Simulation summary

With DFT (PBE), we obtain for a (110)-oriented surface of HP3-SiS$_{2}$ (10.0 Å film) an E$_{vac}$ − E$_{CBM}$ of 4.31 eV.
In experiments on SiC (phase not stated), the electron affinity is 4 eV. With DFT (PBEsol), we obtain for the (10-10) surface of SiC (space group P63/mmc) (4.9 Å film) an E$_{vac}$ − E$_{CBM}$ of 5.79 eV.
With HSE06 hybrid DFT, we obtain for a (100)-oriented surface of BiBaO$_{2}$Br (space group I4mm) (4.1 Å film) an E$_{vac}$ − E$_{CBM}$ of 2.50 eV.
With HSE06@PBE, we obtain for a (11-20)-oriented surface of ordered ZnS$_{0.5}$Se$_{0.5}$ (space group R3m) (5.9 Å film) an E$_{vac}$ − E$_{CBM}$ of 3.45 eV.
With DFT (PBEsol), we obtain for a (010)-oriented surface of SnSrS$_{3}$ (space group Pnma) (7.7 Å film) an E$_{vac}$ − E$_{CBM}$ of 4.42 eV.
With r2SCAN+rVV10, we obtain for a sheet of PbO (space group P4/nmm) (3 layers) an E$_{vac}$ − E$_{CBM}$ of 2.49 eV.
In the lab, HfO2 (phase not stated) shows an electron affinity of 2.7 eV. Calculations on a (100)-oriented surface of HfO$_{2}$ (space group P4$_{2}$/nmc) (5.3 Å film) with HSE06@PBE yield an E$_{vac}$ − E$_{CBM}$ of 1.62 eV.
Calculations on a sheet of CrSiS$_{3}$ with DFT-LDA (remark: not the ground state) yield an E$_{vac}$ − E$_{CBM}$ of 5.06 eV.